First-principles data

formula & system & method & remark & χ (bulk CBM, two-surface average) [eV] \\
\hline
slab model of the monoclinic HfO$_2$ (011) surface (P21/c, free-standing, 8 cation layers) & 1 NH$_3$(ads) per side per cell, cell area 37 Å² & r2SCAN+rVV10 & not checked against measurements; sensitive to the arrangement of H; the k-mesh can miss a band edge & 1.60 \\
a free-standing (010) film of 5 cation layers cut from brookite (Pbca) TiO2 & indexed on a 9.2 × 5.4 × 5.1 Å cell, bare & one-shot HSE06 on r2SCAN+rVV10 orbitals and geometries & not checked against measurements; one-shot gaps come out too wide in this compound; the k-mesh can miss a band edge & 3.88 \\
a free-standing (111) film of 3 cation layers cut from monoclinic (P21/c) Hf0.5Zr0.5O2 & Hf and Zr in alternate planes, in-plane lattice relaxed, with areas as cut, bare & r2SCAN+rVV10 & not checked against measurements; the k-mesh can miss a band edge & 3.03 \\
unsupported 6-cation-layer ZrO$_2$ (001) slab cleaved from the tetragonal P42/nmc phase & symmetry-constrained bare slab at +3% biaxial strain, indexed to a 3.6 × 3.6 × 5.2 Å cell & one-shot HSE06 on r2SCAN+rVV10 orbitals and geometries & not checked against measurements; keeps its phase only while its symmetry is held; the k-mesh can miss a band edge & 3.23 \\
free-standing α-Al$_2$O$_3$(0001) thin film (corundum, R-3c, 8 cation layers) & top and bottom surfaces each with 2 H$_2$O added per 20 Å², Miller indices of the 4.8 × 4.8 × 13.0 Å cell & r2SCAN+rVV10 & not checked against measurements; some molecules are loosely bound and turn easily; sensitive to the arrangement of H; the k-mesh can miss a band edge & 0.18 \\